First-principles data

| crystal | case | theory | outward surface dipole change per cell from before to after the step, with any gas-phase product removed [e Å] |
|---|---|---|---|
| α-quartz SiO2(0001) with 9.7 F per nm² | etch step (*O)SiF3 + FNO(g) → *ONO + SiF4(g) (FNO breaking the last Si-O back bond; once the site has reacted with 1 HF), 1.44 nm² cell | r²SCAN+rVV10 | 0.23 |